Calculated properties

compound; method; minimum adsorbate–surface I–Ni distance [angstrom]; r(F–Si) within the adsorbate [angstrom]; longest intra-adsorbate Si-I bond length [angstrom]
adsorbed SiFI₃ on the Ni-terminated (100) surface of δ-Ni₂Si (axis convention b < a < c); rev-vdW-DF2; 2.52; 1.61; 2.52